First-principles data

formula; symmetry; case; theory; PM-state E_gap (DMFT) [eV]; largest dynamically screened local magnetic moment along a single axis in the paramagnetic phase (DMFT) [μ_B]; largest DMFT instantaneous on-site magnetic moment (z component) [μ_B]
Mn3N; P6_322; double counting: fixed, kelvin: 600; r²SCAN+DMFT at 600 K with a fixed double counting, paramagnetic; 0.0; 2.91; 3.28